## NbOI$_2$-structured monolayer NbOCl$_2$, +1% equibiaxial strain, relaxation seeded with a polar structure
r²SCAN results
remark: not checked against measurements
2D stress along the metal-oxygen chain axis (positive if tensile): 1.07 N/m
2D stress along the halogen-bridged axis (positive if tensile): 0.78 N/m